Simulation summary

## Zn vacancy close to the interface between an amorphous HfO2 layer and the amorphous InGaZn4O7 beneath it, 2.2 Å into the amorphous InGaZn4O7 from interface 1
DFT (r2SCAN) results
remark: one site in one model; a metastable level in HSE06; the glass itself may hold the carrier; the defect moves or rebonds away from this site; includes a wider rearrangement of the stack; the same calculation in HSE06 missed its lab check
+1/0 CTL referenced to the VBM of amorphous InGaZn4O7: 0.82 eV

## defect complex of N_O and H near the interface of amorphous Al2O3 on amorphous InGaZn4O7, 0.3 Å into the amorphous Al2O3 from interface 1
TASK results
remark: one site in one model; a metastable level in HSE06; the glass itself may hold the carrier; the same calculation in HSE06 missed its lab check
+1/0 CTL referenced to the VBM of amorphous InGaZn4O7: 0.17 eV